Computed values

Q: What does r2SCAN give for neutral antisite ruthenium on the tantalum sublattice (site 4 of 4) in Ta$_{15}$Ru (Pm-3m) (calculated in a cell of 32 atoms)?
A: The density of states within about 0.4 eV of the Fermi level is 1.047 states/eV per atom.

Q: What does HISS give for the (110) surface of MoCoGa (F-43m) (9.8 Å film)?
A: The calculated band gap is 0.00 eV.

Task: estimate the r2SCAN result for the (110) surface of Ta$_{5}$Rh (P4/mmm) (9.2-Å-thick slab).
Answer: surface energy 2.64 J/m2

Q: What does SCAN give for the (110) surface of TlCl (Fm-3m) (11.2-Å-thick slab)?
A: The electron affinity is 3.19 eV.

Task: estimate the r2SCAN+SOC result for Y$_{2}$PdGe (Amm2) (remark: doubtful: it includes the strain energy of another functional's geometry).
Answer: formation energy -0.99 eV/atom

Task: estimate the PBEsol result for the (001) surface of ZrCo$_{4}$P$_{2}$ (P4$_{2}$/mnm) (3.5-Å-thick slab).
Answer: magnetic moment 0.55 μB/atom

Task: estimate the r2SCAN result for the (110) surface of HfTiTaPd (P4mm) (11.4-Å-thick slab).
Answer: surface energy 2.13 J/m2

Task: estimate the PET-OMat-S (machine-learned potential) result for WAs$_{2}$ (Cmc2$_{1}$).
Answer: bulk modulus 146 GPa